ωB97M(2)//ωB97M-V run on gas-phase reaction WF5 + NH3 → WF4(NH2) + HF (remark: not checked against measurements; the reactants first form a complex; the barrier from the reactants' complex may be much higher) finished: one-step barrier height in enthalpy at 298 K with respect to the free reactants = -13.4 kJ/mol
ωB97M-V//ωB97X-D3(BJ) run on gas-phase abstraction Ir(EtCp)(cod) + CH3 → Ir(cyclo[C(CHCH3)CHCHCHCH])(cod) + CH4, cod: 1,5-cyclooctadiene (remark: this method missed its lab check on activation energies) finished: enthalpy of the doublet transition state relative to the separated reactants at 298 K = 37.6 kJ/mol
CCSD(T)//PBE0-D3(BJ) run on gas-phase reaction Sn(NMe2)4 + H2S → Sn(NMe2)3(SH) + HNMe2 (remark: not checked against measurements; the reactants first form a complex; the barrier from the reactants' complex may be much higher) finished: one-step barrier height in enthalpy at 298 K with respect to the free reactants = -3.4 kJ/mol
r2SCAN-D4//ωB97X-D3(BJ) run on the gas-phase protolysis IrF6 + N2H4 → Ir(NH2NH)F5 + HF (remark: the same calculation in ωB97M-V missed its lab check on activation energies; strong spin-orbit coupling is left out) finished: enthalpy of activation at 298 K relative to the separated reactants on the quartet path = -7.5 kJ/mol